Computed values

1. Zn2In2S5 (R3m): SCAN heat of formation -0.8 eV/atom